LiZr2Te4 in P2/m
functional: r2SCAN+rVV10
computed electronic band gap: 0.00 eV